DFT results

Calculations on cubic Al3TiN4 (Pm-3m) with r²SCAN yield an intraband plasma frequency of 4.57 eV, an RMS Fermi velocity of 6.46 ×10⁵ m/s, a product of electrical resistivity ρ and carrier mean free path λ of 15.2 ×10⁻¹⁶ Ω m² and a spin polarisation of the current of 8 %.